{"compound": "amorphous multicomponent oxide with In, Ga and Zn cations in a mole ratio of 2:3:1", "system": "Ga atom (neighbours O at 1.80, 1.84, 1.86 and 1.86 Å; nearest metal Ga at 2.96 Å), undefected host, quenched structure no. 7", "method": "LAK ΔSCF on r2SCAN geometries", "remark": "not checked against measurements; a learned potential made the glass", "Ga 2p BE shift vs. mean Ga BE of the defect-free film [eV]": -0.26}
{"compound": "zinc-blende gallium monoarsenide", "space_group": "F-43m", "system": "osmium dopant on a gallium site, charge +1, atom: Ga with 4 As at 2.44 to 2.50 Å, 4.0 Å from the defect", "method": "r2SCAN ΔSCF", "remark": "such values missed their lab check, which had only other elements; one k-point can split like atoms by about 0.3 eV", "ΔEB(Ga 2p) relative to the perfect crystal [eV]": 0.15, "initial-state term of ΔEB(Ga 2p) (defective minus perfect crystal) [eV]": 0.21, "final-state contribution to the Ga 2p core-level shift relative to the perfect crystal [eV]": -0.06}
{"compound": "indium gallium oxide (amorphous, 1 In per 5 Ga)", "system": "Ga atom (neighbours O at 1.82, 1.85, 1.90 and 1.90 Å; nearest metal Ga at 3.11 Å; 2.47 Å from the defect) at interstitial H (charge +1; as a hydroxyl; nearest metals Ga at 2.3 Å, Ga at 2.5 Å, Ga at 2.6 Å, Ga at 3.0 Å and Ga at 3.2 Å)", "method": "r2SCAN ΔSCF", "remark": "not checked against measurements; a learned potential made the glass; without the cell's charged background, about 0.2 eV higher per unit of positive charge", "Ga 2p BE shift vs. mean Ga BE of the defect-free film [eV]": 0.29}
{"compound": "indium gallium oxide (amorphous, 1 In per 1 Ga)", "system": "Ga atom (neighbours O at 1.82, 1.83 and 1.84 Å; H at 1.64 Å; nearest metal In at 2.97 Å; 1.64 Å from the defect) at an O vacancy holding one H (charge -1; as H on metal; the missing O was bonded to 1 In and 3 Ga; nearest metals In at 1.5 Å, Ga at 1.7 Å, Ga at 2.1 Å, Ga at 2.7 Å and Ga at 3.0 Å)", "method": "LAK ΔSCF on r2SCAN geometries", "remark": "not checked against measurements; a learned potential made the glass; metals trap two of the electrons, and in HSE06 such forms are almost never as stable as charge +1; includes a lasting rearrangement of the glass; without the cell's charged background, about 0.2 eV higher per unit of positive charge", "Ga 2p BE shift vs. mean Ga BE of the defect-free film [eV]": -0.19}
{"compound": "gallium zinc oxide (amorphous, 5 Ga per 1 Zn)", "system": "Ga atom (neighbours O at 1.91, 1.95, 1.97, 1.97, 1.99 and 2.32 Å; nearest metal Ga at 2.80 Å; 2.36 Å from the defect) at interstitial H (charge +1; as a hydroxyl; nearest metals Ga at 2.3 Å, Ga at 2.4 Å, Ga at 2.7 Å, Ga at 2.9 Å and Ga at 3.1 Å)", "method": "HSE06 ΔSCF on r2SCAN geometries", "remark": "not checked against measurements; a learned potential made the glass; without the cell's charged background, about 0.2 eV higher per unit of positive charge", "Ga 2p BE shift vs. mean Ga BE of the defect-free film [eV]": 0.06}
{"compound": "amorphous Ga2O3", "system": "Ga atom (with a share of the trapped electrons; neighbours O at 1.89, 1.91 and 2.00 Å; nearest metal Ga at 2.54 Å; 1.4 Å from the defect) at an O vacancy (charge 0; the missing O was bonded to 3 Ga; nearest metals Ga at 1.4 Å, Ga at 1.7 Å, Ga at 2.3 Å, Ga at 3.0 Å and Ga at 3.6 Å)", "method": "LAK ΔSCF on r2SCAN geometries", "remark": "not checked against measurements; a learned potential made the glass", "Ga 2p BE shift vs. mean Ga BE of the defect-free film [eV]": -0.54}
{"compound": "amorphous In-Ga oxide (In:Ga = 1:2)", "system": "Ga atom (neighbours O at 1.78, 1.90 and 1.97 Å; H at 1.54 Å; nearest metal Ga at 2.94 Å; 1.54 Å from the defect) at an O vacancy with one H 4.3 Å away (charge +1; as H on metal; the missing O was bonded to 1 In and 2 Ga; the metals nearest to the vacant site are Ga at 1.9 Å, In at 2.0 Å, Ga at 2.3 Å, In at 2.9 Å and Ga at 3.5 Å)", "method": "r2SCAN ΔSCF", "remark": "not checked against measurements; a learned potential made the glass; without the cell's charged background, about 0.2 eV higher per unit of positive charge", "Ga 2p BE shift vs. mean Ga BE of the defect-free film [eV]": -0.02}
{"compound": "amorphous In-Ga oxide (In:Ga = 2:1)", "system": "Ga atom (neighbours O at 1.86, 1.91, 1.91 and 2.00 Å; H at 1.77 Å; nearest metal In at 3.01 Å; 1.77 Å from the defect) at an O vacancy holding two H (charge 0; as two H on metals; the missing O was bonded to 1 In and 2 Ga; nearest metals Ga at 2.0 Å, Ga at 2.1 Å, In at 2.4 Å, In at 2.9 Å and Ga at 3.6 Å)", "method": "LAK ΔSCF on r2SCAN geometries", "remark": "not checked against measurements; a learned potential made the glass", "Ga 2p BE shift vs. mean Ga BE of the defect-free film [eV]": 0.00}